First-principles data

formula & theory & remark & hopping barrier on the upper terrace [eV] & hopping barrier along the step's foot [eV] & barrier for descending the step by a hop, from its upper edge [eV] & Ehrlich-Schwoebel barrier by a hop (descent saddle less terrace saddle) [eV] & barrier for descending the step by exchange, from its upper edge [eV] & Ehrlich-Schwoebel barrier by exchange (descent saddle less terrace saddle) [eV] \\
\hline
single Hf adatom at a densely packed step edge of Rh(100) & r2SCAN+rVV10 & this method missed its lab check on barriers; the program warned about an electronic state; the slab's magnetism may be an artefact & 1.022 & 0.658 & 1.764 & 1.011 & 0.924 & 0.171 \\
single Ta adatom at a densely packed step edge of Ir(100) & r2SCAN+rVV10 & this method missed its lab check on barriers & 1.565 & 1.047 & 2.287 & 1.005 & 1.288 & 0.006 \\